Computed values

* cubic CoSi<sub>2</sub> [Fm-3m], decohesion at a (111) layer of aluminum atoms substituting for silicon, fluorite-type structure, 2.05 Al per nm² (1 per 4 primitive surface cells), charge-neutral cell, cleaved between atomic planes 1.53 Å apart, Si-terminated on both sides: DFT (r2SCAN) (remark: not checked against measurements) rigid ΔW<sub>sep</sub> per Al atom (doped minus pure crystal) 0.12 eV, σ<sub>max</sub> of the rigid traction–separation curve 29.9 GPa, relative change in peak traction with respect to the pure crystal -2.9 %
* hexagonal TaN [P-6m2], decohesion at a (10-10) layer of aluminum atoms substituting for tantalum, WC structure type, 2.95 Al/nm² = 1 per 4 primitive 2D cells, no net cell charge, interplanar spacing at the cut 1.70 Å, terminations N and Ta on the two faces: PBEsol on rescaled r2SCAN geometries (remark: not checked against measurements; may be of another magnetic state) rigid ΔW<sub>sep</sub> per Al atom (doped minus pure crystal) -2.51 eV, rigid-block cohesive strength estimated at the separation of maximum traction in r2SCAN 50.2 GPa, relative change in peak traction compared with the pure crystal, estimated at the r2SCAN peak opening -20.3 %